With PBEsol on rescaled r2SCAN geometries, we obtain for a freestanding [2-1-10]-oriented nanowire, 0.76 nm in diameter, of Pt2Al3 in #164 (12 atoms per unit cell, composition Al7Pt5) (remark: this method missed its lab check on elements' work functions) an electron work function of 4.41 eV.
With RPBE on rescaled r2SCAN geometries, we obtain for an isolated 0.87 nm thick (0001) slab of TaSi2 in #180 (4-layer slab) (remark: this method missed its lab check on elements' work functions) an electron work function of 4.08 eV.
Calculations on an isolated 0.67 nm thick (100) slab of NbP in #109 (slab of 4 atomic layers, ordered N adlayer (2.6 atoms/nm²) on the top surface) with r²SCAN (remark: this method missed its lab check on elements' work functions; magnetic here, unlike the bulk, perhaps spuriously) yield a (Φ_top + Φ_bottom)/2 of 4.87 eV.
Calculations on a free-standing 2.12 nm thick (001) film of Os2Al3 in I4/mmm (15 atomic layers, both faces Al-terminated and cut 1.26 Å above the next Os layer) with PBEsol on rescaled r2SCAN geometries (remark: this method missed its lab check on elements' work functions) yield an electron work function of 3.29 eV.
Calculations on a freestanding [110]-oriented nanowire, 1.94 nm in diameter, of CoSi2 in #225 (89 atoms per unit cell, composition Co30Si59) with RPBE on rescaled r2SCAN geometries (remark: this method missed its lab check on elements' work functions) yield an electron work function of 4.54 eV.
With r²SCAN, we obtain for a freestanding [0001]-oriented nanowire, 0.46 nm in diameter, of Ta2N in #164 (6 atoms per unit cell, composition Ta4N2) (remark: this method missed its lab check on elements' work functions; magnetic here, unlike the bulk, perhaps spuriously) an electron work function of 3.23 eV.
With RPBE//r2SCAN+rVV10, we obtain for bare Ir(100) following fluorine adsorption, 20.4 × 10¹⁴ cm⁻² F added (cell area 1.18 nm²) (remark: a rebuilt layer, which a real surface needn't reach; r2SCAN+rVV10 missed its lab check on level shifts) a φ of 7.53 eV and a ΔΦ relative to the unmodified surface of 2.13 eV.
Calculations on a freestanding [2-1-10]-oriented nanowire, 0.85 nm in diameter, of Ni2Al3 in #164 (17 atoms per unit cell, composition Al10Ni7) with r²SCAN (remark: this method missed its lab check on elements' work functions) yield an electron work function of 4.16 eV.
Calculations on an isolated 1.13 nm thick (111) slab of Pt in #225 (slab of 5 atomic layers, ordered Cl adlayer (7.5 atoms/nm²) on the top surface) with RPBE on rescaled PBEsol geometries (remark: this method missed its lab check on elements' work functions) yield a (Φ_top + Φ_bottom)/2 of 5.72 eV.
Calculations on initially bare W(100), after adsorbing 5.0 F per nm² (0.80 nm² cell) with RPBE//r2SCAN+rVV10 (remark: r2SCAN+rVV10 missed its lab check on level shifts; r2SCAN+rVV10's magnetism here may be an artefact) yield a φ of 5.25 eV and a ΔΦ relative to the unmodified surface of 1.07 eV.
Calculations on an adlayer of RhCp on Rh(100) (A = 1.82 nm²) with rev-vdW-DF2 yield a work function at an adsorbate density of 0.6 nm⁻² of 4.83 eV, an average Bader charge per adsorbate at a coverage of 0.6 nm⁻² of -0.16 e, a work function at an adsorbate density of 1.1 nm⁻² of 4.45 eV, an average Bader charge per adsorbate at a coverage of 1.1 nm⁻² of 0.19 e, a work function at an adsorbate density of 1.7 nm⁻² of 4.10 eV and an average Bader charge per adsorbate at a coverage of 1.7 nm⁻² of -0.08 e.
Calculations on bare Cu(100) following fluorine adsorption, 15.8 × 10¹⁴ cm⁻² F added (cell area 1.01 nm²) with RPBE//r2SCAN+rVV10 (remark: a rebuilt layer, which a real surface needn't reach; r2SCAN+rVV10 missed its lab check on level shifts) yield a φ of 6.28 eV and a ΔΦ relative to the unmodified surface of 1.93 eV.
Calculations on a free-standing 0.47 nm diameter [100] nanowire of Al3Zr in I4/mmm (D023 structure, 4 atoms per repeat, as Al3Zr) with r²SCAN (remark: this method missed its lab check on elements' work functions; magnetic here, unlike the bulk, perhaps spuriously) yield an electron work function of 3.67 eV.
With RPBE on rescaled r2SCAN geometries, we obtain for an isolated 0.85 nm thick (110) slab of AuAl2 in #225 (4-layer slab) (remark: this method missed its lab check on elements' work functions) an electron work function of 4.45 eV.
With r²SCAN, we obtain for a free-standing 0.99 nm thick (010) film of ZrSi2 in Cmcm (6 atomic layers, both faces Si-terminated and cut 2.14 Å above the next Zr layer) (remark: this method missed its lab check on elements' work functions) an electron work function of 5.40 eV.
With r2SCAN+rVV10, we obtain for bare Ag(111) following hydrogen adsorption, 13.9 × 10¹⁴ cm⁻² H added (cell area 0.86 nm²) (remark: this method missed its lab check on level shifts) a φ of 5.00 eV and a ΔΦ relative to the unmodified surface of 0.49 eV.
Calculations on an isolated 0.39 nm thick (010) slab of Cu3Al in #59 (a shorter than b, 3 atomic layers, Al/Cu-terminated on both faces) with RPBE on rescaled r2SCAN geometries (remark: this method missed its lab check on elements' work functions) yield an electron work function of 4.08 eV.
Calculations on an isolated 3 nm thick (10-10) slab of Pd2Al3 in #164 (atomic layers: 25, termination: Al on both faces) with RPBE on rescaled r2SCAN geometries (remark: this method missed its lab check on elements' work functions) yield an electron work function of 3.94 eV.
Calculations on initially bare Au(100), after adsorbing 5.9 S per nm² (1.34 nm² cell) with RPBE//r2SCAN+rVV10 (remark: a rebuilt layer, which a real surface needn't reach; r2SCAN+rVV10 missed its lab check on level shifts) yield a φ of 5.32 eV and a ΔΦ relative to the unmodified surface of 0.47 eV.
Calculations on an isolated 1.18 nm thick (111) slab of Mo in #229 (slab of 13 atomic layers, ordered N adlayer (5.8 atoms/nm²) on the top surface) with PBEsol on rescaled r2SCAN geometries (remark: this method missed its lab check on elements' work functions) yield a (Φ_top + Φ_bottom)/2 of 4.09 eV.
Calculations on an isolated 1.76 nm thick (100) slab of Nb3Al in #223 (13 atomic planes, Al/Nb termination top and bottom) with RPBE on rescaled r2SCAN geometries (remark: this method missed its lab check on elements' work functions) yield an electron work function of 4.05 eV.
With RPBE on rescaled r2SCAN geometries, we obtain for an isolated 1.07 nm thick (10-11) slab of VSi2 in #180 (23 atomic layers, symmetric Si termination, as-cut d_12 = 0.60 Å to the subsurface Si layer) (remark: this method missed its lab check on elements' work functions) an electron work function of 4.93 eV.
Calculations on an adlayer of MeCp on Si-terminated HfSi(210) (axes b < c < a) (A = 2.14 nm²) with rev-vdW-DF2 yield a work function at an adsorbate density of 1.9 nm⁻² of 3.86 eV, an average Bader charge per adsorbate at a coverage of 1.9 nm⁻² of -0.56 e, a work function at an adsorbate density of 2.3 nm⁻² of 3.77 eV, an average Bader charge per adsorbate at a coverage of 2.3 nm⁻² of -0.57 e, a work function at an adsorbate density of 2.8 nm⁻² of 3.68 eV and an average Bader charge per adsorbate at a coverage of 2.8 nm⁻² of -0.57 e.
Calculations on a free-standing 1.3 nm diameter [111] nanowire of RhSi in P213 (84 atoms per repeat, as Rh42Si42) with RPBE on rescaled r2SCAN geometries (remark: this method missed its lab check on elements' work functions; partly reconstructed from the ideal cut) yield an electron work function of 4.57 eV.
With RPBE on rescaled r2SCAN geometries, we obtain for a free-standing 0.75 nm thick (101) film of CuAl2 in I4/mcm (12 atomic layers, both faces Al-terminated and cut 0.34 Å above the next Cu layer, with 4.3 Cl atoms/nm² adsorbed in an ordered layer on the top face) (remark: this method missed its lab check on elements' work functions) a (Φ_top + Φ_bottom)/2 of 4.54 eV.
With r²SCAN, we obtain for a freestanding [001]-oriented nanowire, 0.77 nm in diameter, of Al3Hf in #139 (Al3Ti-type (D022), 24 atoms per axial period, composition Al18Hf6) (remark: this method missed its lab check on elements' work functions; partly reconstructed from the ideal cut; magnetic here, unlike the bulk, perhaps spuriously) an electron work function of 3.78 eV.
Calculations on a free-standing 1.28 nm thick (100) film of NiSi in Pnma (20 atomic layers, both faces Si-terminated and cut 0.87 Å above the next Ni layer, with 5.4 Cl atoms/nm² adsorbed in an ordered layer on the top face) with RPBE on rescaled r2SCAN geometries (remark: this method missed its lab check on elements' work functions) yield a (Φ_top + Φ_bottom)/2 of 4.63 eV.
With RPBE on rescaled r2SCAN geometries, we obtain for an isolated 1.24 nm thick (111) slab of TiSi2 in #70 (a < b < c setting, 20 atomic layers, Si-terminated on both faces with the cut 0.28 Å above the next Si layer, ordered Cl adlayer of 4.4 atoms/nm² on the top face) (remark: this method missed its lab check on elements' work functions) a (Φ_top + Φ_bottom)/2 of 4.83 eV.
Calculations on initially bare ZrN(100), after replacing 2.4 N per nm² by 2 O each (0.84 nm² cell) with r2SCAN+rVV10 (remark: a rebuilt layer, which a real surface needn't reach) yield a φ of 3.20 eV and a ΔΦ relative to the unmodified surface of 0.91 eV.
With r²SCAN, we obtain for a free-standing 0.55 nm thick (001) film of HfSi2 in Cmcm (3 atomic layers) (remark: this method missed its lab check on elements' work functions) an electron work function of 4.35 eV.
With RPBE//r2SCAN+rVV10, we obtain for initially bare cubic TaN(100) after substitution of 1.3 N per nm², each by 2 O (cell area 0.77 nm²) (remark: a rebuilt layer, which a real surface needn't reach; r2SCAN+rVV10's magnetism here may be an artefact; the starting surface has a lower form) a φ of 3.70 eV and a ΔΦ relative to the unmodified surface of 0.76 eV.
With r²SCAN, we obtain for a free-standing 1.05 nm thick (001) film of Ni2Si in Pnma (18 atomic layers, both faces Ni-terminated and cut 0.64 Å above the next Si layer) (remark: this method missed its lab check on elements' work functions) an electron work function of 4.68 eV.